Simulation summary

FeCoRhZn (F-43m) was studied in DFT (r2SCAN), where its volume equals 12 Å3/atom.
CaFe2Cl6 (calcium iron chloride) (C2/m) was studied in r2SCAN+U+rVV10 shifted to the HSE06 gap, where its direct absorption onset at α = 1 μm⁻¹ equals 3.75 eV, its theoretical onset–gap separation (E_onset − E_gap) equals 0.34 eV, its direct absorption onset at α = 10 μm⁻¹ equals 5.34 eV, its direct absorption coefficient at 589 nm equals 0.00 per μm and its maximum theoretical PV efficiency for a 0.5-micrometer-thick absorber (direct absorption only) equals 0.4 %.
Within r2SCAN+rVV10, CuSbTe3 (P21/m) is found to have a wavelength of the dip in reflectivity of 730 nm and a reflectance at the local minimum of the reflection spectrum of 51 %.
NiPd3Ge4 (Pm) was studied in DFT (r2SCAN), where its EFG tensor eigenvalue Vzz for Ni equals -1.17 ×10²¹ V/m², its ηQ(Ni) equals 0.36, its unsigned quadrupole coupling constant (QCC) of Ni equals 4.59 MHz and its highest zero-field quadrupole resonance frequency of the Ni nuclei equals 2.34 MHz.
Within DFT (r2SCAN), Hf2Fe9Al8 intermetallic (R-3m) is found to have a Hf 5d projected DOS at the Fermi level (states/eV per Hf atom) of 0.32, a Fe 3d projected DOS at the Fermi level (states/eV per Fe atom) of 0.47 and an Al 3p projected DOS at the Fermi level (states/eV per Al atom) of 0.18.
Nb3Ge (niobium-germanium) (I-4) was studied in DFT (r2SCAN), where its real permittivity ε′ at 633 nm equals 0.58 and its imaginary part of the relative permittivity at 633 nm equals 26.
Within DFT (r2SCAN), Mn2Ni9Zn intermetallic (P4/mmm) (remark: metallic, and in good metals electrons carry most of the heat) is found to have a bulk-to-shear modulus ratio of 2.07, a compressional wave velocity of 5.96 km s⁻¹, a speed of sound (transverse waves) of 3.23 km s⁻¹, a mean sound velocity vm of 3.61 km s⁻¹, a TD of 481 K and a κL,min of 1.4 W m⁻¹ K⁻¹.
C3H4N4O (P2_1/c) was studied in r2SCAN+rVV10, where its energy above the convex hull equals 134 meV atom⁻¹, its cohesive energy equals 4.80 eV atom⁻¹ and its volumetric mass density equals 1.79 g/cc.
Cr2Rh8Pt intermetallic (C2/m) was studied in DFT (r2SCAN), where its heat of formation equals -0.1 eV atom⁻¹.
Sr5Pu3O12 (strontium plutonium oxide) (Amm2) was studied in r2SCAN+U, where its dNN(Pu–O) equals 2.02 Å and its dNN(Sr–O) equals 2.40 Å.
VFe2Zn intermetallic (Fm-3m) was studied in DFT (r2SCAN), where its V 3d projected DOS at the Fermi level (states/eV per V atom) equals 0.78, its Fe 3d projected DOS at the Fermi level (states/eV per Fe atom) equals 1.83 and its Zn 3d projected DOS at the Fermi level (states/eV per Zn atom) equals 0.036.
BiSc4N3 (bismuth scandium nitride) (P6_3/mmc) was studied in DFT (r2SCAN), where its mean Bader effective charge QB of Bi equals -0.98 e, its mean Bader effective charge QB of Sc equals 1.71 e and its mean Bader effective charge QB of N equals -1.96 e.
Within DFT (r2SCAN), Ba2Pd4AgSn3 intermetallic (P-4m2) is found to have a theoretical electronic band gap of 0.0 eV.
CaCo2F6 (P-31m) was studied in r2SCAN+U shifted to the HSE06 gap, where its no(589 nm) equals 1.51 and its refractive index along the c axis at 589 nm equals 1.48.
Within DFT (r2SCAN), As2 Si2 Ta1 Ti1 (P4mm) is found to have a heat of formation of -0.6 eV atom⁻¹.
Na5YW4O16 (sodium yttrium tungsten oxide) (I4_1/a) was studied in r2SCAN shifted to the HSE06 gap, where its direct absorption onset at α = 1 μm⁻¹ equals 6.29 eV, its theoretical onset–gap separation (E_onset − E_gap) equals 0.11 eV, its direct absorption onset at α = 10 μm⁻¹ equals 6.39 eV, its direct absorption coefficient at 589 nm equals 0.00 per μm and its maximum theoretical PV efficiency for a 0.5-micrometer-thick absorber (direct absorption only) equals 0.0 %.
Within r2SCAN+rVV10 shifted to the HSE06 gap, SrBr2 (Pnma) is found to have a n∞ of 1.77, an electronic part of the relative permittivity (εel) of 3.15, a n(589 nm) of 1.81, a double refraction at long wavelengths of 0.006, a birefringence at 589 nm of 0.007 and a V-number of 36.
Within DFT (r2SCAN), Cu2MgF8 (copper magnesium fluoride) (P2_1/c) is found to have a C44 of 20.3 GPa, a C55 of 43.6 GPa, a C66 of 9.4 GPa, a C15 of 2.4 GPa, a C25 of 3.1 GPa and a C35 of 13.7 GPa.
Within DFT (r2SCAN), TaNi6Zn intermetallic (P-6m2) is found to have a ħω_p (intraband, unscreened) of 2.63 eV, a minimum principal-axis bare plasma energy ħω_p,min of 2.33 eV, a lowest bulk plasmon energy of 15.69 eV, a localised surface plasmon Q factor (−ε1/ε2) for 633 nm light of 0.09, an opaque-surface solar absorptance α_sol of 37 % and a visible light transmission (VLT) through a 10 nm film of 16 %.
Ag3BeF5 (silver beryllium fluoride) (I4/mcm) was studied in DFT (r2SCAN), where its mean Bader effective charge QB of Ag equals 0.79 e, its mean Bader effective charge QB of Be equals 1.78 e and its mean Bader effective charge QB of F equals -0.83 e.
Within r2SCAN+rVV10, Au3 Br3 O1 Rb8 (R-3m) is found to have an unsigned quadrupole coupling constant (QCC) of Br of 9.73 MHz and a highest zero-field quadrupole resonance frequency of the Br nuclei of 4.89 MHz.
Within DFT (r2SCAN), Ca2Au3Al intermetallic (Cm) is found to have a mean Bader atomic volume of calcium of 13.9 Å3, a mean Bader atomic volume of gold of 30.9 Å3 and a mean Bader atomic volume of aluminum of 11.1 Å3.
Within DFT (r2SCAN), ScVNi2Sn2 (Pmn21) is found to have a heat of formation of -0.5 eV atom⁻¹.
Within hybrid DFT (HSE06), NaCa2VF8 (sodium calcium vanadium fluoride) (Cmmm) is found to have a theoretical electronic band gap of 3.6 eV.